{"formula": "Be2Zn3S4Te", "sg": "R3m", "xc": "PET-OMAD-S (machine-learned potential)", "bulk modulus [GPa]": 74}
{"formula": "Mg3Hg2Se5", "sg": "I-4m2", "xc": "HSE06", "remark": "doubtful: it includes the strain energy of another functional's geometry", "formation energy [eV per atom]": -0.97}
{"formula": "KAg3CdC6N6", "sg": "P312", "xc": "LDA", "calculated band gap [eV]": 2.21}
{"formula": "Ga2SeS", "sg": "R3m", "xc": "PBEsol+D3", "remark": "doubtful", "electron effective mass [electron masses]": 0.14}
{"formula": "V5Ru4Co", "sg": "P4/mmm", "xc": "PET-OMat-S (machine-learned potential)", "formation energy [eV per atom]": -0.20}
{"formula": "MnCo2Ni", "sg": "P4/mmm", "xc": "PBEsol", "density [g/cm³]": 9.325, "mean distance to the nearest neighbour [Å]": 2.441, "lattice constant a [Å]": 3.458, "lattice constant c [Å]": 3.446, "mean distance from the Mn site to its 12 nearest neighbours [Å]": 2.443}
{"formula": "Hf3SSe3Te2", "sg": "Cm", "case": "ε_biax = -0.8% in the (100) plane", "xc": "HSE06+D3(BJ)", "calculated smallest direct gap [eV]": 0.605}
{"formula": "In3AlSb4", "sg": "P-1", "case": "C2/m order with 42% unlike pairs", "xc": "PBEsol", "lattice constant a [Å]": 4.155, "lattice constant b [Å]": 7.290, "lattice constant c [Å]": 7.380, "density [g/cm³]": 6.754, "mean distance to the nearest neighbour [Å]": 2.911}
{"formula": "FeRu5Si4", "sg": "P4/mmm", "xc": "PBEsol", "remark": "not the ground state", "elastic Debye temperature [K]": 502.1}
{"formula": "Ti2Nb2Cr6CoNi", "sg": "P2/m", "xc": "HSEsol", "calculated band gap [eV]": 0.00}
{"formula": "C10H2CuF12O4", "sg": "P-1", "case": "under an applied pressure of 4 GPa", "xc": "LDA", "largest spin moment on one atom [μB]": 0.534}
{"formula": "Ti7Ni6", "sg": "R-3m", "case": "ε_biax = +1.5% in the (0001) plane", "xc": "r2SCAN", "volume [Å³ per atom]": 13.7}